tetragonal AgPd$_8$ (I4/mmm)
functional: DFT (r2SCAN)
unscreened Drude plasma frequency ħω_p: 5.76 eV
energy of the lowest plasmon mode: 7.55 eV
−Re(ε)/Im(ε) at a wavelength of 633 nm: 0.76
solar absorptance of an opaque sample: 27 %
luminous transmittance of a 10 nm thick film: 24 %
hyperbolic spectral bandwidth Δ(ħω): 0.00 eV

tetragonal AlPd$_5$Ta (P4/mmm)
functional: DFT (r2SCAN)
unscreened Drude plasma frequency ħω_p: 2.92 eV
smallest eigenvalue of the unscreened plasma frequency tensor: 2.02 eV
energy of the lowest plasmon mode: 9.87 eV
solar absorptance of an opaque sample: 43 %
luminous transmittance of a 10 nm thick film: 9 %
hyperbolic spectral bandwidth Δ(ħω): 0.00 eV

cubic CoSrZn$_3$ (Pm$\bar{3}$m)
functional: DFT (r2SCAN)
unscreened Drude plasma frequency ħω_p: 3.45 eV
energy of the lowest plasmon mode: 12.46 eV
−Re(ε)/Im(ε) at a wavelength of 633 nm: 0.15
solar absorptance of an opaque sample: 50 %
luminous transmittance of a 10 nm thick film: 36 %
mean imaginary part of the interband dielectric function from 800 to 2500 nm: 17

full-Heusler HfMnRh$_2$
functional: DFT (r2SCAN)
unscreened Drude plasma frequency ħω_p: 3.63 eV
energy of the lowest plasmon mode: 13.73 eV
solar absorptance of an opaque sample: 46 %
luminous transmittance of a 10 nm thick film: 30 %
mean imaginary part of the interband dielectric function from 800 to 2500 nm: 37

orthorhombic Ir$_2$LaSi (Cmcm)
functional: DFT (r2SCAN)
unscreened Drude plasma frequency ħω_p: 2.87 eV
smallest eigenvalue of the unscreened plasma frequency tensor: 2.25 eV
energy of the lowest plasmon mode: 15.52 eV
solar absorptance of an opaque sample: 47 %
luminous transmittance of a 10 nm thick film: 21 %
hyperbolic spectral bandwidth Δ(ħω): 0.00 eV

orthorhombic GaRh$_2$Y$_2$ (Immm)
functional: DFT (r2SCAN)
unscreened Drude plasma frequency ħω_p: 3.78 eV
smallest eigenvalue of the unscreened plasma frequency tensor: 2.59 eV
energy of the lowest plasmon mode: 12.48 eV
solar absorptance of an opaque sample: 44 %
luminous transmittance of a 10 nm thick film: 33 %
hyperbolic spectral bandwidth Δ(ħω): 0.00 eV

YAu6Sn (C2/m)
functional: DFT (r2SCAN)
unscreened Drude plasma frequency ħω_p: 4.28 eV
smallest eigenvalue of the unscreened plasma frequency tensor: 3.76 eV
energy of the lowest plasmon mode: 11.23 eV
−Re(ε)/Im(ε) at a wavelength of 633 nm: 0.67
solar absorptance of an opaque sample: 31 %
luminous transmittance of a 10 nm thick film: 21 %

rhombohedral In$_2$Li$_2$MgPd$_2$ (R$\bar{3}$m)
functional: DFT (r2SCAN)
unscreened Drude plasma frequency ħω_p: 6.34 eV
smallest eigenvalue of the unscreened plasma frequency tensor: 6.17 eV
energy of the lowest plasmon mode: 11.92 eV
−Re(ε)/Im(ε) at a wavelength of 633 nm: 1.7
solar absorptance of an opaque sample: 29 %
luminous transmittance of a 10 nm thick film: 51 %

HfAuZn (P63/mmc)
functional: DFT (r2SCAN)
unscreened Drude plasma frequency ħω_p: 5.79 eV
smallest eigenvalue of the unscreened plasma frequency tensor: 4.08 eV
energy of the lowest plasmon mode: 14.09 eV
−Re(ε)/Im(ε) at a wavelength of 633 nm: 0.11
solar absorptance of an opaque sample: 40 %
luminous transmittance of a 10 nm thick film: 24 %

tetragonal IrNb$_2$Pd (P4/mmm)
functional: DFT (r2SCAN)
unscreened Drude plasma frequency ħω_p: 6.50 eV
smallest eigenvalue of the unscreened plasma frequency tensor: 5.44 eV
energy of the lowest plasmon mode: 12.70 eV
−Re(ε)/Im(ε) at a wavelength of 633 nm: 0.20
solar absorptance of an opaque sample: 36 %
luminous transmittance of a 10 nm thick film: 16 %

tetragonal Ir$_3$Si$_4$TiY$_2$ (P$\bar{4}$m2)
functional: DFT (r2SCAN)
unscreened Drude plasma frequency ħω_p: 3.98 eV
smallest eigenvalue of the unscreened plasma frequency tensor: 2.52 eV
energy of the lowest plasmon mode: 18.76 eV
−Re(ε)/Im(ε) at a wavelength of 633 nm: 0.27
solar absorptance of an opaque sample: 44 %
luminous transmittance of a 10 nm thick film: 35 %

monoclinic CuMg$_3$Sr (P2$_1$/m)
functional: DFT (r2SCAN)
unscreened Drude plasma frequency ħω_p: 4.40 eV
smallest eigenvalue of the unscreened plasma frequency tensor: 4.00 eV
energy of the lowest plasmon mode: 9.51 eV
−Re(ε)/Im(ε) at a wavelength of 633 nm: 1.3
solar absorptance of an opaque sample: 24 %
luminous transmittance of a 10 nm thick film: 32 %

tetragonal In$_5$Rh$_4$Ru (P4/mmm)
functional: DFT (r2SCAN)
unscreened Drude plasma frequency ħω_p: 4.11 eV
smallest eigenvalue of the unscreened plasma frequency tensor: 3.87 eV
energy of the lowest plasmon mode: 12.86 eV
solar absorptance of an opaque sample: 46 %
luminous transmittance of a 10 nm thick film: 30 %
hyperbolic spectral bandwidth Δ(ħω): 0.00 eV

CaY2Ga6 (P6/mmm)
functional: DFT (r2SCAN)
unscreened Drude plasma frequency ħω_p: 3.84 eV
energy of the lowest plasmon mode: 13.80 eV
−Re(ε)/Im(ε) at a wavelength of 633 nm: 0.16
solar absorptance of an opaque sample: 50 %
luminous transmittance of a 10 nm thick film: 33 %
hyperbolic spectral bandwidth Δ(ħω): 0.00 eV

rhombohedral S$_8$SbTi$_3$ (R$\bar{3}$m)
functional: r2SCAN+rVV10
unscreened Drude plasma frequency ħω_p: 1.59 eV
smallest eigenvalue of the unscreened plasma frequency tensor: 0.21 eV
energy of the lowest plasmon mode: 8.10 eV
onset of interband transitions: 0.60 eV
solar absorptance of an opaque sample: 64 %
luminous transmittance of a 10 nm thick film: 48 %

triclinic Ni$_6$Ti$_2$Zr (P$\bar{1}$)
functional: DFT (r2SCAN)
unscreened Drude plasma frequency ħω_p: 3.84 eV
smallest eigenvalue of the unscreened plasma frequency tensor: 2.98 eV
energy of the lowest plasmon mode: 13.67 eV
solar absorptance of an opaque sample: 46 %
luminous transmittance of a 10 nm thick film: 18 %
hyperbolic spectral bandwidth Δ(ħω): 0.00 eV